Calculated properties

Calculations on Ga2 Ni9 Te1 (P4/mmm, #123) with r2SCAN (remark: metallic, and in good metals electrons carry most of the heat) yield a K/G of 2.29, a longitudinal wave velocity of 5.63 km/s, a shear-wave speed cs of 2.96 km/s, a mean acoustic wave velocity of 3.31 km/s, a Debye temp. of 435 K and a theoretical minimum κL of 1.3 W/m-K.
Calculations on Rb2MgGaSb2 (Ibam) with r2SCAN+rVV10 yield a heat of formation of -0.5 eV atom⁻¹.